formula	symmetry	system	theory	near-Fermi-level density of states (DOS, window half-width ≈ 0.4 eV) [states/eV per atom]
AlPtZn2	No. 194	Ge on the Al site, sublattice concentration 1/8	AM05	0.206